amorphous form of InGaZnO4, In atom (bonded to 5 O; 3.17 Å from the defect) at an O vacancy holding one H (charge -1; as H on metal; the missing O was bonded to 1 In, 1 Ga and 1 Zn; nearest metals Zn at 2.0 Å, In at 2.1 Å, Ga at 2.2 Å, Ga at 2.6 Å and Ga at 2.9 Å) by DFT-r2SCAN (remark: such values missed their lab check, which had only other elements; a learned potential made the glass; it may ionize in a larger cell; metals trap two of the electrons, and in HSE06 such forms are almost never as stable as charge +1) -> indium-115 quadrupolar coupling C_Q 263 MHz, EFG tensor asymmetry 0.24